Simulation summary

| crystal | symmetry | system | functional | result |
|---|---|---|---|---|
| WTa2VC3 | R3m | - | SevenNet-0 (machine-learned potential) | volume per atom 12 Å^3/atom |
| MgSnTe2 | R-3m | at 2 GPa | r²SCAN+SOC | volume per atom 28 Å^3/atom |
| ordered InP0.375As0.5Sb0.125 | Pm | - | PBEsol0 | volume per atom 27 Å^3/atom |
| NTe2O | P-1 | - | r²SCAN+D3(BJ) | formation energy 0.1 eV atom⁻¹ |